Crystal	Space group	Theory	Remark	Magnetic moment [μB per atom]
MnGe₂O₅	P-1	DFT-PBEsol	not the ground state	0.6